Hf$_4$HgBa$_3$O$_{12}$ [I4/mmm, #139]
functional: HSE06
E$_{form}$: -3.11 eV per atom

FeVO(PO4) [P-1]
functional: r2SCAN+U
E$_{form}$: -2.31 eV per atom

CrSi$_2$O$_5$ [Imma, #74]
functional: r2SCAN+U
E$_{form}$: -2.77 eV per atom

Sb2Se2S [P21/m]
functional: r2SCAN+rVV10
E$_{form}$: -0.29 eV per atom

Ag$_2$BCl$_5$ [P$\bar{1}$, #2]
functional: r2SCAN
E$_{form}$: -0.84 eV per atom

InNaF$_4$ [I4$_1$/amd, #141]
functional: r2SCAN
E$_{form}$: -2.90 eV per atom

Mn3V2S8 [P-3m1]
functional: PBE
E$_{form}$: -0.70 eV per atom

CuBiSCl$_2$ [Cmcm, #63]
functional: PBE
E$_{form}$: -0.60 eV per atom

FeMgRbCsF$_6$ [I$\bar{4}$m2, #119]
functional: r2SCAN
E$_{form}$: -3.07 eV per atom

BaPdSn [P4/nmm]
functional: r2SCAN
E$_{form}$: -0.72 eV per atom

Mg$_2$BaSb$_2$ [P$\bar{3}$m1, #164]
functional: r2SCAN
E$_{form}$: -0.97 eV per atom

Ba3FeS5 [I4/mcm]
functional: r2SCAN
E$_{form}$: -1.76 eV per atom

cobalt phosphoselenide [Fdd2, #43]
functional: PBEsol
E$_{form}$: -0.55 eV per atom

NaFe4As2 [P42/mnm]
functional: r2SCAN
E$_{form}$: -0.12 eV per atom

LiV$_2$O$_4$H [P2$_1$/m, #11]
functional: r2SCAN+U+rVV10
E$_{form}$: -2.22 eV per atom

ReBiO$_4$ [Cmcm, #63]
functional: r2SCAN+rVV10
E$_{form}$: -1.62 eV per atom

bismuth triborate [R3, #146]
functional: r2SCAN
E$_{form}$: -2.23 eV per atom

GeH$_3$Br [P2$_1$/c, #14]
functional: r2SCAN+D4
E$_{form}$: -0.13 eV per atom

Ge$_2$H$_2$O$_3$ [Fd$\bar{3}$m, #227]
functional: r2SCAN+D4
E$_{form}$: -1.11 eV per atom

Sc2Mg3Ni2 [Cmmm]
functional: r2SCAN
E$_{form}$: -0.27 eV per atom

BaAg2MnV2O8 [P-3]
functional: r2SCAN+U
E$_{form}$: -2.14 eV per atom

barium hexathiohypodiphosphate [P2$_1$/c, #14]
functional: r2SCAN+rVV10
E$_{form}$: -1.40 eV per atom

CsPbO(CO3) [P1]
functional: r2SCAN
E$_{form}$: -1.50 eV per atom

La2Au2In [P4/mbm]
functional: PBE
E$_{form}$: -0.81 eV per atom